r2SCAN (our DFT code, four layers) predicts that the +7%-strained Pt(1 ML)/Pd(111) surface with adsorbed oxygen has a differential Ead of O (θ from 1/2 to 1 ML) of -0.3 eV.
RPA (VASP) predicts that O* on the Ru monolayer of Ru/Ir/Rh(111) with +2% applied strain has a differential Ead of O (θ from 1/2 to 1 ML) of -1.66 eV.
RPA (GPAW) gives oxygen adsorbed on Al(111) with a subsurface Mo layer a differential Ead of O (θ from 1/2 to 1 ML) of -5.23 eV.
BEEF-vdW (Quantum ESPRESSO, free layers: 2, k points: 12, layers: 4) gives O/Co/Ni/Co(0001) at -2.5% strain a differential Ead of O (θ from 1/2 to 1 ML) of -0.6 eV.
RPA (VASP, free layers: 2, k points: 12, layers: 4) predicts that an O adlayer on a monolayer Al film atop Os on the Pd(111) substrate has a differential Ead of O (θ from 1/2 to 1 ML) of -5.26 eV.
r2SCAN (our DFT code, free layers: 2, layers: 6) predicts that oxygen on a monolayer of Nb on Ir on Nb(110) at -2% strain has a differential Ead of O (θ from 1/2 to 1 ML) of -4.03 eV.
RPA (GPAW, free layers: 2, k points: 12, layers: 4) gives oxygen on Al(111) at -4.8% strain a differential Ead of O (θ from 1/2 to 1 ML) of -4.40 eV.
the mean of r2SCAN and BEEF-vdW gives O* on strained W(110) (ε = -2%) a differential Ead of O (θ from 1/2 to 1 ML) of -3.47 eV and an energy to exchange the top two layers with adsorbed oxygen of 0.00 eV/atom.